DFT results

orthorhombic PrRhAl (space group #62) / DFT-r2SCAN / compression modulus 98 GPa
orthorhombic Ba₂P₂O₇ / r2SCAN+rVV10 / compression modulus 62 GPa
tetragonal LaFe₉Ga₄C (space group #140) / DFT-r2SCAN / compression modulus 130 GPa
rhombohedral MgZrO₃ (space group #161) / r2SCAN+rVV10 / compression modulus 163 GPa
triclinic Zn₈CrTa₇O₂₈ (space group #1) / DFT-r2SCAN / compression modulus 125 GPa
tetragonal Ba₂ThS₄ (space group #122) / DFT-r2SCAN / compression modulus 56 GPa
rhombohedral ScTiN₂ (space group #166) / DFT-PBEsol / compression modulus 257 GPa
orthorhombic ErBiCl₆ (space group #38) / r2SCAN+rVV10 / compression modulus 31 GPa